{"compound": "carbon (C)", "space_group": "Fd3̄m, cubic", "system": "Ru_C, q = +1, 1 unpaired spin", "method": "r²SCAN", "remark": "rough, as its electronic state depends on the k-points; sensitive to a small gap between the defect's levels", "on-site force constant of Ru (softest direction) [eV/Å²]": 41.3, "on-site force constant of Ru (intermediate direction) [eV/Å²]": 42.6, "on-site force constant of Ru (stiffest direction) [eV/Å²]": 47.2}